Calculated properties

When the reaction CH3NC* → CH2NC* + H* on W(110) is calculated with RPBE//rev-vdW-DF2, the energy barrier for the surface reaction from the adsorbed initial state is 0.99 eV. When CH3C(O)CHCHCHCHCH(a) → CH2C(O)CHCHCHCHCH(a) + H(a) on the Mo(110) facet is calculated with RPBE//rev-vdW-DF2, the energy barrier for the surface reaction from the adsorbed initial state is 0.96 eV.